Compound & System & Functional & Remark & Shift of the electron barrier (positive if the effective work function rises) [eV] \\
\hline
H on the O sublattice in amorphous HfO$_{2}$/amorphous SiO$_{2}$ between TiN(001) electrodes with 1.7 excess O per square nanometre & z = 2.1 Å from the electrode's outer plane, interface 2 (with amorphous SiO$_{2}$), 1 Si + 1 Ti coordination, 8.6×10¹³ cm⁻² & HSE06 hybrid DFT & one site in one model; only its sign was checked against measurements & -0.17 \\